Formula  Symmetry  Method  Remark  Result
In2TeSe  P-6m2  HSE06+D3  -  formation energy -0.47 eV/atom
MnBa₂O₄  Pnma  r2SCAN  -  density ρ 5.64 g/cm³; ΔE vs. competing phases 78 meV per atom; cohesive energy of the solid 5.27 eV/atom
Ga₂BeS₄  I-42m  r2SCAN  -  calculated smallest valence-to-conduction band separation at the same k-point 2.77 eV
CdPd₄Si₂  P4₂/mnm  r2SCAN  -  net spin moment 0.00 μB per atom
V₂CsBr₆  P-31m  r2SCAN+rVV10  -  bulk modulus K 19 GPa
Gd₂Sb (114) surface  I4/mmm  r2SCAN+rVV10  -  surface energy per unit area 1.06 J/m^2
CaHgC₂O₆  R-3  G0W0 with the Bethe-Salpeter equation (from r2SCAN)  estimated for the indirect exciton, with the direct one at 4.18 eV  calculated optical energy gap from BSE on top of G0W0 3.33 eV
Ba₂₄Ge₇O₄₀P  I-4m2  r2SCANh  -  formation energy -2.75 eV/atom